Relaxed structures from a DFT study of an ordered monolayer of the thiol C12H10S (R-SH → RS* + H*, R = biphenyl-4-yl, H* on a surface anion) on bare rutile TiO2(110)

They can include metastable forms, forms that only their symmetry keeps from distorting, and reference structures, such as a clean host or a free molecule. Many lattices were held, and may come from another functional. Learned potentials proposed many of the starting structures, and made any amorphous part.

A slab (24 C, 24 H, 26 O, 2 S and 12 Ti atoms), relaxed in rev-vdW-DF2 with the first 18 atoms held:
88
Lattice="4.7614 3.4867 0 -3.8299 5.23 0 0 0 42" pbc="T T F"
H -3.136 5.734 1
H -0.756 7.477 1
H -0.01 4.998 1.433
H 2.371 6.741 1.433
O -1.346 6.812 1.391
O 1.035 8.555 1.391
O -1.915 2.615 2.001
O 0.466 4.358 2.001
Ti 0 0 3.27
Ti 2.381 1.743 3.27
O 0.441 1.895 3.27
Ti -0.725 3.487 3.27
O 2.821 3.639 3.27
O -1.89 5.078 3.27
Ti 1.656 5.23 3.27
O 0.491 6.821 3.27
O -1.915 2.615 4.538
O 0.466 4.358 4.538
O -3.812 5.229 5.32
O -1.442 6.963 5.306
Ti -2.625 6.097 6.509
O 0.922 6.257 6.544
O 0.038 2.453 6.579
Ti -1.905 2.611 6.567
O 2.427 4.202 6.554
O -1.466 4.509 6.568
Ti -0.293 7.805 6.554
Ti 0.481 4.36 6.688
O -1.416 6.979 7.883
O 0.943 8.689 7.866
O 2.825 6.101 8.546
O 0.495 4.402 8.563
Ti -3.772 5.268 9.662
O 0.447 1.886 9.829
Ti 2.442 1.787 9.916
Ti -0.775 3.483 9.866
O -1.876 5.071 9.867
O 2.885 3.659 9.968
Ti 1.727 5.273 9.974
O 0.499 6.861 10.066
O -1.861 2.624 11.081
O 0.502 4.31 11.182
H 0.903 3.636 11.821
S 1.592 1.656 12.253
H -0.628 2.444 13.441
H 3.837 3.182 13.544
C -1.336 6.726 13.758
S 2.91 5.8 14.013
C -0.392 7.653 14.22
H -2.474 4.969 14.275
C -1.786 5.731 14.64
H 0.711 3.048 15.368
C -0.03 7.664 15.566
C -1.319 2.345 15.688
H 0.656 8.442 15.899
C -1.401 5.737 15.974
C -0.044 2.76 16.106
H 1.513 5.135 16.365
C -0.56 6.741 16.491
H -1.803 4.96 16.625
C 2.507 5.47 16.668
C 0.265 2.821 17.463
H 1.269 3.147 17.738
H 0.929 8.642 17.816
C -0.268 6.831 17.942
C 2.821 5.554 18.019
C -0.672 2.492 18.462
H -1.396 5.058 18.503
C 0.522 7.872 18.471
H 2.045 5.281 18.735
C -0.776 5.883 18.853
H 1.736 3.146 19.656
C 0.799 7.953 19.836
C -0.356 2.605 19.905
H -3.345 5.285 20.211
C -0.501 5.964 20.218
C 0.923 2.973 20.363
H 2.417 5.547 20.589
C 0.291 6.997 20.717
C -1.34 2.36 20.884
H -0.915 5.212 20.895
C 1.194 3.114 21.724
H 0.511 7.061 21.786
H 2.201 3.398 22.037
C -1.073 2.506 22.243
C 0.198 2.891 22.676
H 2.892 5.804 22.969
H 0.412 3.008 23.741

A slab (24 C, 24 H, 26 O, 2 S and 12 Ti atoms), relaxed in rev-vdW-DF2 with the first 18 atoms held:
88
Lattice="4.7614 3.4867 0 -3.8299 5.23 0 0 0 42" pbc="T T F"
H -3.136 5.734 1
H -0.756 7.477 1
H -0.01 4.998 1.433
H 2.371 6.741 1.433
O -1.346 6.812 1.391
O 1.035 8.555 1.391
O -1.915 2.615 2.001
O 0.466 4.358 2.001
Ti 0 0 3.27
Ti 2.381 1.743 3.27
O 0.441 1.895 3.27
Ti -0.725 3.487 3.27
O 2.821 3.639 3.27
O -1.89 5.078 3.27
Ti 1.656 5.23 3.27
O 0.491 6.821 3.27
O -1.915 2.615 4.538
O 0.466 4.358 4.538
O -3.796 5.208 5.314
O -1.431 6.942 5.306
O 2.426 4.185 6.524
Ti -2.635 6.063 6.484
O 0.056 2.45 6.553
Ti 0.491 4.339 6.565
O -1.45 4.5 6.599
O 0.927 6.24 6.576
Ti -0.311 7.771 6.589
Ti -1.891 2.588 6.685
O 4.749 3.492 7.85
O -1.41 6.985 7.896
O 0.555 4.325 8.555
O 2.882 6.031 8.563
Ti -3.739 5.225 9.644
O -1.86 5.016 9.753
O 0.483 1.84 9.94
Ti -0.62 3.506 9.906
Ti 1.68 5.136 9.929
O 2.915 3.621 10.037
O 0.542 6.836 9.994
Ti -1.345 6.943 9.966
O 0.489 4.344 11.086
O -1.905 2.683 11.153
H 2.943 5.953 12.127
S 1.858 1.381 12.306
H -0.285 1.153 13.065
H 0.878 6.861 13.391
S 3.187 4.461 13.529
C -1.104 6.055 13.731
C 0.201 6.41 14.121
H -2.907 5.06 14.389
C -1.908 5.39 14.674
H 0.16 2.848 15.028
C 3.533 4.692 15.243
C 0.608 6.247 15.448
C -0.331 2.163 15.725
H 1.618 6.554 15.726
H 2.204 3.074 15.761
C -1.5 5.251 15.991
C 2.869 3.851 16.142
C -0.257 5.725 16.435
H -2.207 4.842 16.711
C -0.065 2.232 17.091
H 0.639 2.981 17.453
C 3.096 3.975 17.505
H 1.34 7.466 17.777
C 0.032 5.756 17.887
C -0.729 1.404 18.013
H 2.59 3.299 18.193
H -1.245 4.081 18.408
C 0.864 6.746 18.441
C -0.605 4.878 18.787
H 1.619 2.013 19.289
C -0.469 1.474 19.465
C 1.014 6.889 19.819
C 0.789 1.833 19.975
H 2.286 4.37 20.021
C -0.428 4.993 20.165
H 1.632 7.697 20.214
C 3.276 4.646 20.385
C 0.364 6.013 20.69
H -0.921 4.28 20.831
C 1.016 1.901 21.349
H 2.009 2.173 21.713
C 3.499 4.717 21.758
H 0.489 6.12 21.771
C -0.009 1.607 22.249
H 2.683 4.486 22.448
H 0.168 1.664 23.326

A slab (24 C, 24 H, 26 O, 2 S and 12 Ti atoms), relaxed in rev-vdW-DF2 with the first 18 atoms held:
88
Lattice="4.7614 3.4867 0 -3.8299 5.23 0 0 0 42" pbc="T T F"
H -3.136 5.734 1
H -0.756 7.477 1
H -0.01 4.998 1.433
H 2.371 6.741 1.433
O -1.346 6.812 1.391
O 1.035 8.555 1.391
O -1.915 2.615 2.001
O 0.466 4.358 2.001
Ti 0 0 3.27
Ti 2.381 1.743 3.27
O 0.441 1.895 3.27
Ti -0.725 3.487 3.27
O 2.821 3.639 3.27
O -1.89 5.078 3.27
Ti 1.656 5.23 3.27
O 0.491 6.821 3.27
O -1.915 2.615 4.538
O 0.466 4.358 4.538
O -3.799 5.214 5.319
O -1.431 6.947 5.309
O 2.433 4.194 6.529
Ti -2.626 6.081 6.5
O 0.045 2.445 6.557
Ti -1.899 2.598 6.573
O -1.459 4.5 6.598
O 0.928 6.248 6.57
Ti -0.297 7.789 6.569
Ti 0.491 4.342 6.69
O 4.754 3.488 7.864
O -1.416 6.989 7.889
O 2.866 6.041 8.546
O 0.547 4.329 8.566
Ti -3.745 5.239 9.659
O -1.871 5.055 9.822
O 0.462 1.873 9.885
Ti -0.718 3.408 9.86
Ti -1.366 6.999 9.931
Ti 1.739 5.255 9.983
O 0.557 6.842 9.96
O 2.892 3.605 10.078
O -1.862 2.63 11.081
O 0.444 4.378 11.188
H -0.129 4.98 11.779
S -1.71 6.221 12.241
H 3.699 3.402 13.358
H -0.543 3.074 13.477
C -1.404 6.933 13.82
S -1.78 2.801 13.955
C 3.23 2.804 14.144
H -2.636 5.357 14.615
C -2.009 6.212 14.865
H 0.619 3.781 15.411
C 3.434 3.139 15.484
C -1.439 3.138 15.646
H 4.053 4.01 15.701
C -0.204 3.61 16.112
H 1.304 6.095 16.229
C -1.771 6.534 16.188
C 2.883 2.389 16.543
C 2.283 6.443 16.571
H -2.235 5.908 16.95
C -0.016 3.865 17.468
H -0.462 1.023 17.617
H 0.966 4.219 17.782
C -2.278 3.218 17.923
C 3.151 2.696 17.966
C -1.036 3.665 18.417
C 3.916 3.811 18.362
H 1.643 6.543 18.6
H -1.757 6.206 18.74
C -1.165 7.085 18.988
C 4.194 4.055 19.708
H 1.295 4.428 19.687
C -0.804 3.881 19.866
H 0.034 1.435 19.985
C -0.897 7.333 20.332
C 0.454 4.27 20.365
H 1.942 6.844 20.482
C 3.705 3.204 20.7
C -1.829 3.671 20.808
H -1.295 6.654 21.091
C 0.672 4.442 21.731
H 3.931 3.4 21.752
H 1.667 4.734 22.076
C -1.616 3.855 22.173
C -0.361 4.242 22.647
H -2.442 3.688 22.87
H -0.188 4.38 23.717

A slab (24 C, 24 H, 26 O, 2 S and 12 Ti atoms), relaxed in rev-vdW-DF2 with the first 18 atoms held:
88
Lattice="4.7614 3.4867 0 -3.8299 5.23 0 0 0 42" pbc="T T F"
H -3.136 5.734 1
H -0.756 7.477 1
H -0.01 4.998 1.433
H 2.371 6.741 1.433
O -1.346 6.812 1.391
O 1.035 8.555 1.391
O -1.915 2.615 2.001
O 0.466 4.358 2.001
Ti 0 0 3.27
Ti 2.381 1.743 3.27
O 0.441 1.895 3.27
Ti -0.725 3.487 3.27
O 2.821 3.639 3.27
O -1.89 5.078 3.27
Ti 1.656 5.23 3.27
O 0.491 6.821 3.27
O -1.915 2.615 4.538
O 0.466 4.358 4.538
O -1.409 6.968 5.32
O 0.939 8.692 5.318
O 0.051 2.451 6.511
O -1.46 4.504 6.542
Ti -2.615 6.082 6.532
Ti -0.228 7.829 6.548
O 2.419 4.185 6.572
Ti 0.482 4.336 6.561
O 0.918 6.244 6.597
Ti -1.886 2.599 6.677
O -3.787 5.255 7.879
O -1.469 6.948 7.89
O -1.818 2.614 8.545
O 0.422 4.285 8.528
O 2.822 3.655 9.704
O 0.54 6.786 9.65
Ti 1.641 5.148 9.794
Ti -3.8 5.235 9.79
Ti -1.375 6.953 9.774
Ti -0.643 3.499 9.973
O -1.881 5.085 10.031
O 0.49 1.851 10.081
O 0.519 4.378 11.055
O 2.814 6.062 11.155
H 2.345 6.545 11.876
S 0.053 7.615 12.018
H 1.245 2.538 13.252
C 3.293 3.209 13.458
H -0.294 5.51 13.498
S -1.103 4.435 13.669
H 0.432 0.622 13.945
C 1.988 2.979 13.92
C 4.19 3.882 14.304
C 1.655 3.261 15.241
C -1.458 4.621 15.376
H 2.025 6.362 15.352
H 0.645 3.02 15.57
C 3.849 4.146 15.625
H -0.281 6.405 15.74
C -2.307 3.673 15.965
C 2.594 3.782 16.154
C -0.936 5.646 16.175
H -0.148 1.102 16.267
C -2.605 3.738 17.321
H 0.234 3.22 17.465
C -1.244 5.701 17.532
C 2.308 3.865 17.605
H 1.498 6.458 17.73
C 1.05 3.508 18.131
H -0.81 6.513 18.116
H -0.46 1.028 18.181
C -2.071 4.743 18.151
C 3.305 4.241 18.528
C 0.807 3.516 19.504
C -2.328 4.76 19.611
H 1.247 6.427 19.645
H -0.179 3.231 19.876
C 3.064 4.248 19.902
H -1.205 6.578 20.017
C 1.675 7.238 20.234
C 1.813 3.884 20.399
C -1.799 5.768 20.44
H 3.868 4.531 20.586
H 1.621 3.884 21.475
C 1.465 7.227 21.611
C -2.025 5.771 21.815
H 0.882 6.416 22.054
C -2.771 4.754 22.415
H -1.61 6.58 22.422
H -2.939 4.75 23.494

A slab (24 C, 26 H, 39 O, 2 S and 18 Ti atoms), relaxed in rev-vdW-DF2 with the first 27 atoms held:
109
Lattice="7.142 5.2301 0 -3.8299 5.23 0 0 0 42" pbc="T T F"
H -3.136 5.734 1
H -0.756 7.477 1
H 1.625 9.221 1
H -0.01 4.998 1.433
H 2.371 6.741 1.433
O -1.346 6.812 1.391
H 4.751 8.485 1.433
O 1.035 8.555 1.391
O 3.415 10.299 1.391
O -1.915 2.615 2.001
O 0.466 4.358 2.001
O 2.846 6.102 2.001
Ti 0 0 3.27
Ti 2.381 1.743 3.27
O 0.441 1.895 3.27
Ti -0.725 3.487 3.27
Ti 4.761 3.487 3.27
O 2.821 3.639 3.27
O -1.89 5.078 3.27
Ti 1.656 5.23 3.27
O 5.202 5.382 3.27
O 0.491 6.821 3.27
Ti 4.037 6.973 3.27
O 2.871 8.565 3.27
O -1.915 2.615 4.538
O 0.466 4.358 4.538
O 2.846 6.102 4.538
O -3.817 5.23 5.296
O -1.417 6.986 5.312
O 0.929 8.703 5.316
O -1.464 4.508 6.541
Ti -2.581 6.14 6.464
O 3.296 7.991 6.548
Ti 2.093 9.55 6.476
O 0.037 2.462 6.562
Ti -1.905 2.616 6.598
O 2.41 4.202 6.567
Ti 0.471 4.366 6.582
O 4.801 5.949 6.559
Ti 2.862 6.097 6.596
O 0.919 6.253 6.555
Ti -0.239 7.848 6.721
O -3.796 5.207 7.822
O -1.44 6.95 7.895
O 0.956 8.726 7.897
O -1.92 2.639 8.538
O 2.838 6.107 8.547
O 0.452 4.404 8.552
Ti -0.004 0.008 9.595
O 0.413 1.869 9.843
Ti 1.696 5.194 9.76
Ti -0.745 3.423 9.917
O 2.829 3.627 9.919
O 5.249 5.386 9.878
Ti 4.089 7.04 9.935
O 2.908 8.572 9.912
O -1.917 5.081 10.014
O 0.541 6.84 10.03
Ti -1.42 6.91 9.953
Ti 0.961 8.71 9.993
O -1.878 2.582 11.089
O 0.495 4.333 11.147
O 2.912 6.028 11.147
H 0.968 3.669 11.765
H 3.438 5.421 11.771
S 2.102 2.139 12.312
S 4.999 4.186 12.369
H -1.378 4.505 12.688
H 1.617 6.547 12.709
C 1.251 0.964 13.299
C -2.15 4.86 13.371
C 1.112 6.927 13.595
C 0.791 8.292 13.667
H -0.106 2.431 14.131
C 0.258 1.402 14.193
C -2.654 4.014 14.35
H 4.875 8.224 14.391
H 0.992 5.001 14.491
C 0.751 6.06 14.617
C 3.968 3.534 14.818
H 3.718 4.597 14.899
C -0.237 0.545 15.17
C 3.55 9.684 15.303
H 3.833 6.967 15.52
C 3.618 2.657 15.839
H 6.135 6.154 15.846
C 0.065 6.506 15.763
H 0.751 3.853 16.064
C 3.378 7.425 16.401
C 3.125 8.81 16.419
H 3.123 3.07 16.72
C 0.071 4.223 16.835
C -0.355 5.566 16.827
H 3.229 5.534 17.424
C 3.024 6.607 17.472
H 6.109 5.175 17.625
C 2.483 9.334 17.558
H -0.019 2.292 17.783
C -0.357 3.332 17.819
H 2.248 1.77 17.901
C -1.216 5.973 17.866
C 2.386 7.146 18.591
C 2.111 8.515 18.622
C -1.214 3.755 18.836
C -1.636 5.086 18.854
H 2.09 6.502 19.422
H 1.609 8.954 19.489
H -1.566 3.052 19.595
H -2.315 5.434 19.636

A slab (24 C, 26 H, 39 O, 2 S and 18 Ti atoms), relaxed in rev-vdW-DF2 with the first 27 atoms held:
109
Lattice="-8.5913 1.7433 0 1.4492 -6.9734 0 0 0 42" pbc="T T F"
H -6.449 -4.726 1
H -4.068 -2.983 1
H -1.687 -1.239 1
H -3.322 -5.462 1.433
H -0.941 -3.719 1.433
O -4.658 -3.648 1.391
O -2.277 -1.905 1.391
H -7.152 -0.232 1.433
O -8.488 1.582 1.391
O -0.466 -4.358 2.001
O -6.676 -0.872 2.001
O -4.296 0.872 2.001
O -5.202 -5.382 3.27
Ti -1.656 -5.23 3.27
O -2.821 -3.639 3.27
Ti -4.761 -3.487 3.27
Ti 0.725 -3.487 3.27
O -6.701 -3.335 3.27
O -0.441 -1.895 3.27
Ti -2.381 -1.743 3.27
O -4.321 -1.591 3.27
Ti -5.486 0 3.27
Ti 0 0 3.27
O -1.94 0.152 3.27
O -0.466 -4.358 4.538
O -6.676 -0.872 4.538
O -4.296 0.872 4.538
O -7.094 -5.234 5.309
O -4.753 -3.517 5.314
O -2.356 -1.763 5.29
O -0.894 -6.271 6.524
O -7.095 -2.779 6.547
Ti -3.598 -2.675 6.473
O -4.718 -1.03 6.539
Ti -1.113 -0.852 6.455
Ti -0.443 -4.383 6.583
O -2.375 -4.215 6.568
O -0.012 -2.485 6.567
Ti -6.654 -0.878 6.568
Ti -4.276 0.854 6.589
O -6.217 1.006 6.581
Ti -5.927 -4.36 6.754
O -2.373 -1.725 7.81
O -4.724 -3.483 7.892
O -0.007 -0.015 7.895
O -2.811 -6.101 8.547
O -6.651 -0.91 8.541
O -0.408 -4.447 8.555
Ti -2.378 -1.757 9.575
Ti -7.839 -1.753 9.722
O -5.201 -5.401 9.937
Ti -1.698 -5.28 9.921
O -2.772 -3.618 9.897
O -0.463 -1.97 9.852
O -4.282 -1.573 9.877
Ti -5.404 0.008 9.925
O -6.656 -3.342 10.021
O -1.913 0.102 10.007
Ti -8.577 1.691 9.997
Ti -4.747 -3.493 10.075
O -2.841 -6.088 11.085
O -6.686 -0.881 11.12
O -0.446 -4.347 11.176
H -7.146 -0.305 11.812
H -0.863 -3.808 11.878
H -2.595 -0.129 12.184
S -4.05 -3.379 12.376
S -8.212 1.344 12.377
H -6.962 -2.781 12.458
C -2.284 -0.238 13.219
C -6.554 -2.775 13.464
C -0.942 -0.486 13.536
C -5.183 -3.011 13.661
H -4.269 0.094 13.922
C -3.233 -0.085 14.223
H 0.115 -4.233 14.35
C -7.405 -2.593 14.546
C -0.59 -0.642 14.89
C -4.691 -3.015 14.981
H -3.622 -3.167 15.157
H -8.138 0.905 15.155
H -3.807 -5.791 15.399
C -2.887 -0.175 15.585
H -0.872 -3.327 15.909
C -6.936 -2.639 15.873
C -1.545 -0.482 15.888
C -5.553 -2.831 16.058
C -5.093 0.729 16.381
C -3.901 0.027 16.643
C -0.569 -3.758 16.866
H -1.223 -0.554 16.93
C 0.721 -4.303 17.014
H -5.537 -5.544 17.127
H -5.131 -2.821 17.065
C -6.072 0.878 17.361
H -2.477 -3.337 17.771
C -1.474 -3.744 17.925
C -3.721 -0.494 17.938
H -2.81 -1.043 18.182
C -7.524 -3.078 18.278
H -6.54 -3.528 18.429
C -5.888 0.333 18.634
C -4.701 -0.346 18.918
C -1.114 -4.262 19.17
C 0.165 -4.797 19.34
H -6.667 0.43 19.395
H -4.54 -0.775 19.911
H -1.83 -4.264 19.995
H 0.459 -5.217 20.306

A slab (24 C, 26 H, 39 O, 2 S and 18 Ti atoms), relaxed in rev-vdW-DF2 with the first 27 atoms held:
109
Lattice="7.142 5.2301 0 -3.8299 5.23 0 0 0 42" pbc="T T F"
H -3.136 5.734 1
H -0.756 7.477 1
H 1.625 9.221 1
H -0.01 4.998 1.433
H 2.371 6.741 1.433
O -1.346 6.812 1.391
H 4.751 8.485 1.433
O 1.035 8.555 1.391
O 3.415 10.299 1.391
O -1.915 2.615 2.001
O 0.466 4.358 2.001
O 2.846 6.102 2.001
Ti 0 0 3.27
Ti 2.381 1.743 3.27
O 0.441 1.895 3.27
Ti -0.725 3.487 3.27
Ti 4.761 3.487 3.27
O 2.821 3.639 3.27
O -1.89 5.078 3.27
Ti 1.656 5.23 3.27
O 5.202 5.382 3.27
O 0.491 6.821 3.27
Ti 4.037 6.973 3.27
O 2.871 8.565 3.27
O -1.915 2.615 4.538
O 0.466 4.358 4.538
O 2.846 6.102 4.538
O -3.812 5.221 5.295
O -1.408 6.977 5.308
O 0.933 8.698 5.314
Ti -2.582 6.139 6.459
Ti 2.095 9.547 6.476
O 0.034 2.456 6.552
Ti -1.91 2.62 6.601
O 2.416 4.196 6.551
Ti 0.476 4.353 6.593
O -1.457 4.51 6.552
O 4.81 5.947 6.554
Ti 2.87 6.081 6.593
O 0.924 6.246 6.573
O 3.296 7.982 6.556
Ti -0.231 7.839 6.712
O -3.793 5.207 7.819
O 2.37 1.744 7.885
O 0.96 8.721 7.89
O -1.916 2.64 8.542
O 0.479 4.363 8.558
O 2.875 6.049 8.552
Ti 3.316 10.437 9.593
Ti 1.661 5.242 9.775
O 0.404 1.856 9.852
Ti -0.746 3.417 9.935
O 5.241 5.389 9.88
O 0.512 6.8 9.908
Ti -1.447 6.919 9.93
Ti 4.113 6.995 9.93
O 2.906 8.572 9.875
Ti 4.767 3.493 9.987
O 2.877 3.641 10.01
O -1.906 5.079 9.994
O -1.891 2.587 11.096
O 0.511 4.318 11.165
O 2.828 6.134 11.159
H 1.014 3.659 11.759
H 2.396 6.826 11.771
S 2.155 2.059 12.281
S 1.747 8.715 12.333
H -1.069 4.572 13.084
C -2.563 6.123 13.249
H 3.703 5.44 13.451
H -0.388 2.237 13.618
C -1.986 4.888 13.587
C 4.458 3.428 13.691
C 0.087 1.294 13.899
C 3.642 4.516 14.034
H 1.195 6.643 14.195
C 0.567 7.493 14.472
C -2.544 4.112 14.598
H -2.047 3.181 14.877
C 6.687 5.742 14.911
C 2.731 4.392 15.078
H 2.096 5.241 15.336
C 3.457 9.763 15.308
H 5.772 6.076 15.405
C -0.332 7.386 15.525
C 2.618 3.206 15.828
H 0.146 4.314 15.846
H 3.741 7.083 15.78
H -0.395 6.449 16.083
C 2.916 8.976 16.438
C 3.17 7.597 16.557
C 0.34 3.709 16.736
C 1.579 3.055 16.867
H 5.783 5.434 17.404
C 2.138 9.588 17.439
H -1.624 4.06 17.558
C 2.67 6.857 17.628
C -0.665 3.552 17.69
H 2.874 5.784 17.688
C 1.775 2.227 17.987
H -1.096 6.95 18.123
C 1.624 8.847 18.502
C 1.888 7.479 18.605
C -0.456 2.723 18.796
C 0.767 2.061 18.937
H 4.847 4.117 19.262
H 1.486 6.897 19.439
H -1.248 2.588 19.536
H 0.939 1.408 19.797

A slab (12 C, 14 H, 26 O, 1 S and 12 Ti atoms), relaxed in rev-vdW-DF2 with the first 18 atoms held:
65
Lattice="-6.2106 3.4867 0 -4.7614 -3.4867 0 0 0 42" pbc="T T F"
H -10.278 0.504 1
H -7.898 2.247 1
H -7.152 -0.232 1.433
H -4.771 1.511 1.433
O -8.488 1.582 1.391
O -6.107 3.325 1.391
O -6.676 -0.872 2.001
O -4.296 0.872 2.001
Ti -2.381 -1.743 3.27
O -4.321 -1.591 3.27
O -9.032 -0.152 3.27
Ti -5.486 0 3.27
Ti 0 0 3.27
O -1.94 0.152 3.27
O -6.651 1.591 3.27
Ti -3.105 1.743 3.27
O -6.676 -0.872 4.538
O -4.296 0.872 4.538
O -8.563 1.723 5.32
O -6.18 3.467 5.3
O -2.331 0.703 6.541
Ti -9.781 0.84 6.528
Ti -7.343 2.624 6.535
O -4.716 -1.042 6.551
Ti -6.663 -0.879 6.567
O -8.591 -0.727 6.578
O -6.222 1.005 6.586
Ti -4.264 0.845 6.689
O -2.37 -1.733 7.86
O -6.191 3.476 7.868
O -6.653 -0.932 8.558
O -4.24 0.84 8.569
Ti -8.579 1.732 9.652
O -4.264 -1.595 9.919
Ti -5.494 -0.069 9.904
O -6.659 1.554 9.881
Ti -7.772 -1.737 9.956
O -8.991 -0.141 9.951
Ti -6.176 3.438 9.952
O -1.913 0.09 10.052
O -6.649 -0.866 11.092
O -4.315 0.885 11.194
H -4.783 1.484 11.853
S -10.545 -0.15 12.334
C -1.102 -0.086 13.222
H -7.714 1.269 13.165
H -5.739 -1.427 13.462
C -1.831 -1.241 13.536
C -6.302 -2.329 13.708
C -2.957 -1.149 14.353
C -2.671 1.239 14.512
H -3.512 -2.06 14.587
H -7.728 -1.273 14.912
C -3.394 0.085 14.868
H -5.213 2.102 15.033
C -5.412 1.294 15.742
C -4.568 0.169 15.764
H -7.177 2.249 16.527
C -6.526 1.373 16.578
H -4.226 -1.753 16.706
C -4.876 -0.875 16.657
C -5.991 -0.798 17.49
C -6.822 0.325 17.454
H -7.7 0.379 18.103
H -6.215 -1.621 18.172

A slab (12 C, 14 H, 26 O, 1 S and 12 Ti atoms), relaxed in rev-vdW-DF2 with the first 18 atoms held:
65
Lattice="4.7614 3.4867 0 -3.8299 5.23 0 0 0 42" pbc="T T F"
H -3.136 5.734 1
H -0.756 7.477 1
H -0.01 4.998 1.433
H 2.371 6.741 1.433
O -1.346 6.812 1.391
O 1.035 8.555 1.391
O -1.915 2.615 2.001
O 0.466 4.358 2.001
Ti 0 0 3.27
Ti 2.381 1.743 3.27
O 0.441 1.895 3.27
Ti -0.725 3.487 3.27
O 2.821 3.639 3.27
O -1.89 5.078 3.27
Ti 1.656 5.23 3.27
O 0.491 6.821 3.27
O -1.915 2.615 4.538
O 0.466 4.358 4.538
O -3.802 5.219 5.307
O -1.419 6.959 5.318
O 0.044 2.449 6.548
O 2.422 4.189 6.546
Ti -2.602 6.098 6.489
Ti 0.489 4.346 6.569
O -1.455 4.505 6.579
O 0.913 6.239 6.578
Ti -0.169 7.882 6.581
Ti -1.892 2.601 6.69
O 2.378 1.759 7.867
O -3.817 5.215 7.884
O -1.884 2.574 8.568
O 0.5 4.317 8.55
Ti -1.445 6.96 9.663
Ti -0.673 3.518 9.905
O -1.853 5.097 9.895
O 0.453 6.8 9.939
Ti 0.936 8.709 9.947
O 0.466 1.862 10.024
O 2.82 3.604 9.99
Ti 1.622 5.165 9.95
O 0.448 4.369 11.09
O -1.941 2.66 11.183
H 2.311 6.813 11.782
S 1.094 8.273 12.354
H -0.09 2.409 12.666
C 0.799 2.09 13.209
C -2.646 5.973 13.163
H -1.19 4.527 13.86
C -1.517 5.57 13.899
C 1.5 2.999 13.989
H 1.148 4.032 14.011
H 2.502 5.348 14.661
C -0.828 6.488 14.686
C 2.604 2.608 14.768
H 0.051 6.142 15.235
C 3.12 4.968 15.479
C 3.298 3.58 15.643
H -1.163 3.469 16.159
C -1.006 2.397 16.315
C 4.152 3.153 16.679
H 0.473 7.317 16.858
C -0.152 1.955 17.327
C 0.044 0.583 17.501
H 0.364 2.673 17.968
H -3.123 5.45 18.29

A slab (12 C, 14 H, 26 O, 1 S and 12 Ti atoms), relaxed in rev-vdW-DF2 with the first 18 atoms held:
65
Lattice="-6.2106 3.4867 0 -4.7614 -3.4867 0 0 0 42" pbc="T T F"
H -10.278 0.504 1
H -7.898 2.247 1
H -7.152 -0.232 1.433
H -4.771 1.511 1.433
O -8.488 1.582 1.391
O -6.107 3.325 1.391
O -6.676 -0.872 2.001
O -4.296 0.872 2.001
Ti -2.381 -1.743 3.27
O -4.321 -1.591 3.27
O -9.032 -0.152 3.27
Ti -5.486 0 3.27
Ti 0 0 3.27
O -1.94 0.152 3.27
O -6.651 1.591 3.27
Ti -3.105 1.743 3.27
O -6.676 -0.872 4.538
O -4.296 0.872 4.538
O -8.564 1.721 5.321
O -6.183 3.468 5.304
O -4.718 -1.044 6.546
O -2.331 0.703 6.542
Ti -9.779 0.838 6.531
Ti -7.35 2.625 6.532
Ti -6.662 -0.877 6.57
O -8.594 -0.728 6.578
O -6.223 1.007 6.579
Ti -4.27 0.843 6.684
O -2.376 -1.734 7.861
O -6.192 3.472 7.876
O -6.643 -0.914 8.552
O -4.25 0.83 8.561
Ti -8.58 1.734 9.657
Ti -7.801 -1.719 9.896
O -8.995 -0.135 9.925
O -6.67 1.561 9.909
Ti -6.201 3.457 9.933
O -4.261 -1.597 9.982
Ti -5.507 -0.066 9.957
O -1.925 0.102 10.012
O -6.664 -0.898 11.091
O -4.329 0.929 11.177
H -4.795 1.636 11.764
S -5.807 3.24 12.344
H -2.431 0.446 12.53
C -2.232 -0.408 13.176
C -7.159 2.514 13.211
C -3.232 -0.882 14.018
H -4.21 -0.398 13.981
H -5.925 0.989 14.127
C -6.919 1.442 14.089
H -5.71 -1.724 14.653
C -2.994 -1.921 14.935
C -7.924 0.981 14.931
C -5.407 -2.169 15.604
H -7.702 0.144 15.597
C -4.04 -2.365 15.881
H -2.683 1.043 16.25
C -1.628 0.902 16.5
C -9.911 0.496 17.096
H -8.859 0.36 17.359
C -1.274 0.272 17.695
C -4.684 -3.414 17.988
H -2.047 -0.066 18.389
H -5.841 3.076 18.923
